Simulation summary

We ran r2SCAN + spin-orbit coupling on holes in the valence band of Na3BeAlSi2O8 (P21212, No. 18) and found that its maximum PF/τ at 300 K is 23 ×10¹⁰ W/(m K² s), its maximum PF/τ at 600 K is 22 ×10¹⁰ W/(m K² s) and its maximum PF/τ at 900 K is 19 ×10¹⁰ W/(m K² s).

We ran DFT-r2SCAN on LaIrGe3 (I4mm) and found that its T_c (μ* = 0.10) is 0.19 K and its T_c (μ* = 0.16) is 0.00 K.

We ran DFT-r2SCAN on TbB3O6 (Pbcn) (at 600 K) and found that its median mean free path of heat carriers is 4.6 nm, its median group velocity of heat-carrying phonons is 3.1 km s⁻¹ and its median τ_ph (heat carriers) is 2.0 ps.

When LaPS (Pnma, No. 62) (evaluated at temperature T = 600 K) is calculated with DFT-r2SCAN, the median mean free path of heat carriers is 13 nm, the median group velocity of heat-carrying phonons is 2.7 km s⁻¹ and the median τ_ph (heat carriers) is 5.0 ps.

We ran DFT-r2SCAN on SrAl4O7 (Pmn21, No. 31) (evaluated at temperature T = 300 K) and found that its a-axis lattice thermal conductivity is 1.2 W m⁻¹ K⁻¹, its b-axis lattice thermal conductivity is 2.2 W m⁻¹ K⁻¹ and its lattice thermal conductivity along the c axis is 2.5 W m⁻¹ K⁻¹.

We ran DFT-r2SCAN on SrPdF4 (I4/mcm) (remark: By 300 K the gap moves by over half of itself, which is too much for a theory of second order) and found that its (∂E_g/∂T)_V at 300 K is -2.16 meV/K, its band gap ZPR at fixed lattice parameters is -847 meV and its electron-phonon renormalization of the band gap at 300 K (fixed lattice) is -1212 meV.

We ran r2SCAN and HSE06 on CrThS3 (Pnma, No. 62) and found that its ν of the strongest IR band is 210 cm^-1, its intensity of the strongest infrared line is 411 km/mol, its ΣI_IR is 2368 km/mol and its highest infrared-active longitudinal optical mode frequency is 372 cm^-1.

We ran DFT-r2SCAN on Ag4CdGe2S7 (Cc) and found that its specific heat c_v at 298 K is 0.351 J g⁻¹ K⁻¹.

When Cd5TeS4 (R3m) is calculated with r2SCAN+rVV10, the mean atomic volume is 26.8 A^3/atom.

When ordered Cd0.5Zn0.5S (Pmc21, No. 26) is calculated with DFT-r2SCAN, the vibrational contribution to the free energy at 50 K is 35 meV per atom, the vibrational contribution to the free energy at 100 K is 31 meV per atom, the vibrational contribution to the free energy at 200 K is 12 meV per atom, the vibrational contribution to the free energy at 298 K is -18 meV per atom, the vibrational contribution to the free energy at 600 K is -149 meV per atom and the vibrational contribution to the free energy at 1000 K is -382 meV per atom.

We ran r2SCAN + spin-orbit coupling on conduction electrons in KLi2As (Pmmn, No. 59) and found that its Seebeck coefficient (1e+18 cm⁻³ doping, 600 K) is -424 uV/K, its Seebeck coefficient (1e+19 cm⁻³ doping, 600 K) is -233 uV/K and its Seebeck coefficient (1e+20 cm⁻³ doping, 600 K) is -85 uV/K.

We ran DFT-r2SCAN on ilmenite-type AgSbO3 and found that its highest infrared-active longitudinal optical mode frequency is 652 cm^-1.